Computed values

YGaAlN₃ (Cm, monoclinic) (-0.75% uniaxial strain along [001]) was studied in PBE, where its energy relative to the unstrained cell equals 0.460 meV/atom and its uniaxial stress, positive in tension equals -1.339 GPa. cinnabar-type CdTe (-1.5% biaxial strain in the (0001) plane) was studied in MACE-MPA-0 (machine-learned potential), where its energy relative to the unstrained cell equals 2.408 meV/atom and its mean in-plane stress, positive in tension equals -0.814 GPa.